crystal	symmetry	case	functional	result
1T-titanium(IV) telluride	-	-	PBEsol+DMFT	largest lasting moment of a d shell in the paramagnet 0.131 μB; largest instantaneous moment of a d shell 1.546 μB; mass enhancement of the quasiparticles 1.149
sodium aurate (NaAuO2)	Cmcm, no. 63	+3% uniaxial strain along [010], other dimensions held	GGA-PBEsol	electron effective mass 0.72 electron masses